Within r2SCAN ΔSCF, a Hf atom (bonded to 7 O at 2.04 to 2.35 Å; 2.8 Å from the defect's centre; 3.5 Å into the amorphous HfO2 from the electrode's outer plane) at H on O's site (2.6 Å into the amorphous HfO2 from the electrode's outer plane) in a stack of amorphous HfO<sub>2</sub> film with TiN(001) top and bottom electrodes and 5.2 × 10¹⁴ cm⁻² of extra oxygen (remark: atoms' shifts narrowly missed their lab check; one small model of the interface; the stack has a lower, rebuilt form; atoms move off their sites; a final state screened by an electron from the metal, up to 1 eV under the poorly screened one; the shift's zero is unsure by a few tenths of an eV; the frozen core made Hf's shifts 21% too large in test molecules) is found to have a shift in the hafnium 4f core-electron binding energy from its mean between 3 and 5.5 Å from the metal in defect-free amorphous HfO<sub>2</sub> of 0.51 eV. Within PBEsol ΔSCF on r2SCAN geometries, a hydrogen–oxygen defect pair (H<sub>i</sub>–O<sub>i</sub>) in ordered Hf<sub>0.5</sub>Zr<sub>0.5</sub>O<sub>2</sub> in Pc, no. 7 (polar orthorhombic phase, Hf and Zr in alternate (001) planes, charge -3, atom: Hf with 8 O at 2.07 to 2.35 Å, 2.1 Å from the defect) (remark: such values missed their lab check, which had only other elements; the frozen core may make Hf's shifts 10 to 20% too large) is found to have a Hf 4f core-level shift relative to the perfect crystal of -0.71 eV. Within PBEsol ΔSCF on HSE06 geometries, a Hf atom (bonded to 5 O at 1.94 to 2.24 Å and 1 Si at 2.86 Å; 2.0 Å from the defect's centre; 1.2 Å into the amorphous HfO2 from the interface) at an O vacancy (charge 0; 0.3 Å into the amorphous HfO2 from the interface) in a stack of all-amorphous HfO<sub>2</sub>-on-SiO<sub>2</sub> stack (remark: atoms' shifts narrowly missed their lab check; one small model of the interface; the frozen core made Hf's shifts 21% too large in test molecules) is found to have an E<sub>B</sub>(Hf 4f, with defect) − E<sub>B</sub>(Hf 4f, same atom without defect) of -0.10 eV, a Hf 4f chemical shift due to initial-state effects, relative to the same atom in the defect-free system of 0.07 eV and a ΔE<sub>B</sub>^final(Hf 4f), screening term only, vs. the same atom without the defect of -0.17 eV. A Hf atom (bonded to 7 O at 1.94 to 2.31 Å; 3.8 Å from the defect's centre; 1.4 Å into the orthorhombic Hf0.5Zr0.5O2 from the interface) at interstitial H (charge +1; 1.4 Å into the amorphous SiO2 from the interface) in a stack of orthorhombic Hf0.5Zr0.5O2(100) on amorphous SiO2 was studied in r2SCAN ΔSCF on HSE06 geometries (remark: atoms' shifts narrowly missed their lab check; one small model of the interface; the alloy is an ordered stand-in; the frozen core made Hf's shifts 21% too large in test molecules), where its core-level Hf 4f binding-energy shift (relative to the mean line inside the orthorhombic Hf0.5Zr0.5O2 without the defect) equals 0.16 eV. A Hf atom (bonded to 5 O at 2.01 to 2.26 Å; 2.0 Å from the defect's centre; 2.1 Å into the amorphous HfO2 from the interface) at an O vacancy (charge +1; spin moment 1 μB; 3.1 Å into the amorphous HfO2 from the interface) in a stack of all-amorphous HfO<sub>2</sub>-on-Al<sub>2</sub>O<sub>3</sub> stack was studied in PBEsol ΔSCF on HSE06 geometries (remark: atoms' shifts narrowly missed their lab check; one small model of the interface; the mean of any spin-split line; the frozen core made Hf's shifts 21% too large in test molecules), where its E<sub>B</sub>(Hf 4f, with defect) − E<sub>B</sub>(Hf 4f, same atom without defect) equals 0.31 eV. Iridium in an interstitial position (Ir<sub>i</sub>) in baddeleyite-type HfO<sub>2</sub> (charge -1, atom: Hf with 7 O at 2.05 to 2.37 Å and 1 Ir at 2.63 Å, 2.6 Å from the defect) was studied in HSE06 ΔSCF on r2SCAN geometries (remark: such values missed their lab check, which had only other elements; the frozen core may make Hf's shifts 10 to 20% too large), where its Hf 4f core-level shift relative to the perfect crystal equals -0.80 eV. A Hf atom (bonded to 6 O at 1.99 to 2.25 Å; 2.4 Å from the defect's centre; 0.5 Å into the amorphous HfO2 from the interface) at an O vacancy (charge 0; 1.6 Å into the amorphous In3GaZn2O8 from the interface) in a stack of all-amorphous HfO<sub>2</sub>-on-In<sub>3</sub>GaZn<sub>2</sub>O<sub>8</sub> stack was studied in HSE06 ΔSCF (remark: atoms' shifts narrowly missed their lab check; one small model of the interface; the frozen core made Hf's shifts 21% too large in test molecules), where its Hf 4f binding energy shift relative to the average inside the defect-free amorphous HfO<sub>2</sub> equals 0.06 eV. Within PBEsol ΔSCF on HSE06+D3(BJ) geometries, a Hf atom (bonded to 6 O at 1.98 to 2.28 Å; 2.7 Å from the defect's centre; 2.3 Å into the amorphous HfO2 from the interface) at interstitial H (charge +1; 0.2 Å into the amorphous HfO2 from the interface) in a stack of monolayer MoS<sub>2</sub> capped with amorphous HfO<sub>2</sub> (remark: atoms' shifts narrowly missed their lab check; one small model of the interface; the frozen core made Hf's shifts 21% too large in test molecules) is found to have a Hf 4f binding energy shift relative to the average inside the defect-free amorphous HfO<sub>2</sub> of 0.36 eV, an initial-state (IS) core-level shift ΔE<sub>IS</sub> of Hf 4f, with the mean binding energy inside the defect-free amorphous HfO<sub>2</sub> taken as zero of 0.36 eV and a Hf 4f final-state shift, referenced to the mean peak position in the interior of the pristine amorphous HfO<sub>2</sub> of 0.00 eV. A Hf atom (bonded to 6 O at 2.02 to 2.29 Å; 2.2 Å from the defect's centre; 5.0 Å into the amorphous HfO2 from the interface) at an O vacancy (charge +2; 5.8 Å into the amorphous HfO2 from the interface) in a stack of amorphous HfO2 on amorphous InGa3Zn2O8 was studied in PBEsol ΔSCF on HSE06 geometries (remark: atoms' shifts narrowly missed their lab check; one small model of the interface; the frozen core made Hf's shifts 21% too large in test molecules), where its Hf 4f binding energy shift relative to the average inside the defect-free amorphous HfO<sub>2</sub> equals 0.15 eV, its initial-state (IS) core-level shift ΔE<sub>IS</sub> of Hf 4f, with the mean binding energy inside the defect-free amorphous HfO<sub>2</sub> taken as zero equals 0.13 eV and its Hf 4f final-state shift, referenced to the mean peak position in the interior of the pristine amorphous HfO<sub>2</sub> equals 0.02 eV. A Hf atom (bonded to 7 O at 1.99 to 2.26 Å; 2.2 Å into the amorphous HfO2 from the interface) in a stack of monolayer WSe<sub>2</sub> capped with amorphous HfO<sub>2</sub> was studied in r2SCAN ΔSCF on HSE06+D3(BJ) geometries (remark: atoms' shifts narrowly missed their lab check; one small model of the interface; the frozen core made Hf's shifts 21% too large in test molecules), where its E<sub>B</sub> − ⟨E<sub>B</sub>⟩ for Hf 4f (average taken inside the amorphous HfO<sub>2</sub>) equals 0.06 eV. Within HSE06 ΔSCF on r2SCAN geometries, a hafnium–vacancy defect pair (Hf<sub>In</sub>–V<sub>Zn</sub>) in indium gallium zinc oxide (InGaZnO<sub>4</sub>) in P2/m, no. 10 (Ga and Zn ordered in rows, charge -1, on the In site with 6 O at 2.17 to 2.23 Å, atom: Hf with 7 O at 1.99 to 2.43 Å, part of the defect) (remark: such values missed their lab check, which had only other elements; the frozen core may make Hf's shifts 10 to 20% too large) is found to have a Hf 4f binding energy minus that of hafnium substituting for gallium in charge state +1 of -0.63 eV.